Calculated properties

At the hybrid DFT (HSE06) level, InLuSeTe (Cm) (remark: doubtful: the cell and its end members may not have kept one structure) shows an energy of mixing from LuInSe2 and LuInTe2 in the R3m structure of 4.191 meV/atom.